DFT results

## the gas-phase ligand exchange AlCl3 + AlH(CH3)2 → AlHCl2 + Al(CH3)2Cl
ωB97X-D3(BJ) results
Al–Cl bond distance (reacting bond, first reactant): 2.07 Å
MBO(Al–Cl) for the reacting bond in the first reactant: 1.27
Al Hirshfeld charge (first reactant): 0.54 e
d(Al–H) of the reacting bond in the second reactant: 1.59 Å
Al-H Mayer BO (reacting bond, reactant 2): 0.94
aluminum partial charge in reactant 2 (Hirshfeld scheme): 0.55 e

## pre-reactive complex for gas-phase ligand exchange between YCl3 and Al(CH3)3 to form Y(CH3)Cl2 and Al(CH3)2Cl, multiplicity = 1
ωB97X-D3(BJ) results
Al–Cl distance (bond formed in the reaction): 5.49 Å
Al-Cl Mayer bond order (bond formed by the reaction): 0.00

## gaseous AlCl3(CO)
PBE0-D3(BJ) results
d_Al-Cl (central atom-ligand bond): 2.092 Å
d_Al-C (central atom-ligand bond): 2.172 Å
q(Al) of the central atom, IAO: 0.92 e
Bader charge of the central Al atom: 2.43 e

## complex of Rh(CH3)(PF3)2 with Al(CH3)2Cl formed when RhCl(PF3)2 and Al(CH3)3 exchange ligands in the gas phase, multiplicity = 1
ωB97X-D3(BJ) results
Al–Cl distance (bond formed in the reaction): 2.13 Å
Al-Cl Mayer bond order (bond formed by the reaction): 1.10